With DFT-LDA, we obtain for Ge3Sc2Se2Te4 (space group R3m) a D(E) averaged from about 0.4 eV below to about 0.4 eV above EF of 0.226 states/eV per atom.